Zr2NbBi (space group P4/mmm)
functional: DFT-r2SCAN
interband part of Im ε(ω) at a photon energy of 0.5 eV: 20
interband part of Im ε(ω) at a photon energy of 0.75 eV: 31
interband part of Im ε(ω) at a photon energy of 1 eV: 34
interband part of Im ε(ω) at a photon energy of 1.25 eV: 31
interband part of Im ε(ω) at a photon energy of 1.5 eV: 28
interband part of Im ε(ω) at a photon energy of 2 eV: 25